Calculated properties

| Formula | Space group | Case | Method | Remark | Result | measured |
|---|---|---|---|---|---|---|
| trigonal AuNiPdSn | P3m1 | -3% biaxial strain in the (11-20) plane | DFT-PBEsol | doubtful: the k-mesh, or the interpolation on it, may be too coarse | DOS near EF (about ±0.2 eV) 0.499 states/eV per atom | - |
| tetragonal CaHg2Sb2 | I4/mmm | at 4 GPa | r2SCAN+rVV10 | - | DOS near EF (about ±0.2 eV) 0.433 states/eV per atom | - |
| AuCu3 | R-3m | - | DFT-PBEsol | - | DOS near EF (about ±0.2 eV) 0.305 states/eV per atom; mean Fermi speed 10.52 10⁵ m/s | - |
| monoclinic Li4Mg | C2/m | -3% biaxial strain in the (001) plane | LDA (VWN) | - | DOS near EF (about ±0.2 eV) 0.492 states/eV per atom | - |
| monoclinic CGeSi2 | Cm | - | DFT-PBEsol | - | DOS near EF (about ±0.2 eV) 0.126 states/eV per atom | - |
| Ag2CuSn | Pm | +2.4% biaxial strain in the (001) plane, other dimensions held | DFT-r2SCAN | - | DOS near EF (about ±0.2 eV) 0.279 states/eV per atom; mean in-plane stress (negative in compression) 4.314 GPa | - |
| cubic elemental iron (Fe) | Fm-3m | - | DFT-PBEsol | doubtful | DOS near EF (about ±0.2 eV) 1.631 states/eV per atom; mean Fermi speed 3.735 10⁵ m/s; Hill shear modulus 189.6 GPa; E_Hill 474.8 GPa; elastic stiffness coefficient c11 473.1 GPa; elastic stiffness coefficient c12 242.1 GPa | Fe (Im-3m): shear modulus = 81.6 GPa (293 K, soft), Young's modulus = 206 GPa (293 K) |
| V2WMo2C5 | R-3m | on the lattice of V2WNb2C5 | DFT-PBEsol | - | DOS near EF (about ±0.2 eV) 0.501 states/eV per atom | - |
| RhCu3 | Cmme | at 6 GPa | DFT-PBE | - | DOS near EF (about ±0.2 eV) 0.718 states/eV per atom | - |
| cubic GaMg2Pt | F-43m | - | DFT (LDA) | - | DOS near EF (about ±0.2 eV) 0.253 states/eV per atom; mean Fermi speed 10.38 10⁵ m/s | - |
| rhombohedral Ag2AuCuIn | R3m | at 6 GPa | DFT-r2SCAN | doubtful | DOS near EF (about ±0.2 eV) 0.246 states/eV per atom | - |
| hexagonal InLi2Sn | P63/mmc | at 2 GPa | WC | - | DOS near EF (about ±0.2 eV) 0.514 states/eV per atom | - |